DFT results

1. AlSe<sub>2</sub> (space group #194): LDA (remark: doubtful) near-Fermi-level density of states (DOS, window half-width ≈ 0.2 eV) 0.370 states/eV per atom
2. HfZrTi<sub>2</sub>V<sub>2</sub>Ru<sub>2</sub> (space group #115), in the HfZrTi<sub>2</sub>Mn<sub>2</sub>Ru<sub>2</sub> lattice: r2SCAN (remark: doubtful) bulk modulus 198 GPa
3. CuAlBr<sub>4</sub> (space group #82): PET-MAD-S 1.6 (machine-learned potential) minimum optical phonon frequency ω<sub>min</sub> at the Γ point (imaginary modes negative) 49.80 cm^-1
4. ZrNi<sub>3</sub>Ge<sub>2</sub>Si<sub>2</sub> (space group #6): SevenNet-l3i5 (machine-learned potential) atomic volume 14.5 Å^3/atom
5. Co3AgAu3 (space group I4mm): PBEsol ΔH<sub>f</sub> 0.10 eV/atom
6. InAsS<sub>4</sub> (space group #82): r2SCAN minimum optical phonon frequency ω<sub>min</sub> at the Γ point (imaginary modes negative) 76.52 cm^-1
7. 4H-GeC (space group #186): r2SCAN+D3(BJ)-ATM static dielectric constant κ 10.5
8. Mn<sub>5</sub>Fe<sub>4</sub>Ni (space group #123): PET-OMat-S (machine-learned potential) bulk modulus 167 GPa